Calculated properties

rev-vdW-DF2 predicts that Si3H8 adsorbed on Si-terminated Mo3Si(110) has a smallest bond length between Si of the adsorbate and Mo of the surface of 2.65 angstrom, a smallest bond length between H of the adsorbate and Mo of the surface of 1.80 angstrom, a shortest Si-Si bond length at the adsorbate/surface interface of 2.75 angstrom, a d_max(Si-H) within the adsorbate of 1.72 angstrom and a longest Si-Si bond length in the adsorbate of 2.38 angstrom.
vdW-DF2 predicts that the SiH2 adsorption complex on clean Mo(110) (adsorbed without dissociation, 0.89/nm²) (remark: at best metastable, as a reacted form is lower in r2SCAN+rVV10) has a shortest Si_ads–Mo_surf bond distance of 2.51 angstrom.
rev-vdW-DF2 predicts that SiHCl2 on Si-terminated Mo5Si3(110) has a smallest bond length between Si of the adsorbate and Mo of the surface of 2.43 angstrom, a smallest bond length between H of the adsorbate and Mo of the surface of 1.82 angstrom, an adsorbate Cl–Si bond length of 2.09 angstrom and an adsorbate Si–H bond length of 1.65 angstrom.
rev-vdW-DF2 predicts that SiHBr2 on Si-terminated h-MoSi2(10-11) (remark: the surface itself rearranges; some starts fell apart, so it may be short-lived) has a smallest bond length between Si of the adsorbate and Mo of the surface of 2.48 angstrom, a shortest Si-Si bond length at the adsorbate/surface interface of 2.59 angstrom, a smallest bond length between H of the adsorbate and Mo of the surface of 1.94 angstrom, a smallest bond length between Br of the adsorbate and Si of the surface of 2.63 angstrom, a d_max(Br-Si) within the adsorbate of 2.46 angstrom and an adsorbate Si–H bond length of 1.66 angstrom.
rev-vdW-DF2 gives SiH3(NMe2) adsorbed on bare β-Mo2N(001) (adsorbed without dissociation, 0.69/nm²) (remark: partly dissociated, with a bond stretched by over 18%; the surface is metastable, as it has a lower form; at best metastable, as a reacted form is lower in r2SCAN+rVV10) a shortest Si_ads–Mo_surf bond distance of 2.50 angstrom.